Calculated properties

Formula & Space group & Functional & Remark & Energy of formation [eV/atom] \\
\hline
SrCu₂ & No. 227 & SevenNet-l3i5 (machine-learned potential) & - & 0.0 \\
SrCa2O3 & P-3m1 & DFT (LDA) & - & -3.5 \\
Hf₂PtSe₄Te₂ & No. 156 & optB88-vdW & doubtful: it includes the strain energy of another functional's geometry & -0.9 \\
LaAgCdP₂ & No. 156 & PET-OMat-S (machine-learned potential) & - & -0.7 \\
NbCo & No. 10 & PET-OMat-S (machine-learned potential) & - & -0.1 \\
Li₃VO₄ & No. 121 & DFT-PBEsol & - & -2.4 \\
LiFe₂Si & No. 225 & mBEEF & - & 0.0 \\
BaLuB₂O₆ & No. 148 & SevenNet-0 (machine-learned potential) & - & -2.8 \\